[rev-vdW-DF2//r2SCAN+rVV10] Ge(111), with one H on each top Ge atom, after adsorbing 1.6 H per nm², reaction 1/2 H2(g) → H(surface), 1.25 nm² cell (remark: r2SCAN+rVV10 missed its lab check on metals; a rebuilt layer, which a real surface needn't reach): integral reaction energy at this coverage, averaged from zero coverage = 0.39 eV